Computed values

PET-OMat-S+D3(BJ) (machine-learned potential) predicts that K2NaNb3S9 (P3m1) (remark: doubtful: the cell and its end members may not have kept one structure) has a ΔH_mix relative to KNbS3 (R3m) and NaNbS3 (R3m) of 0.520 meV per atom.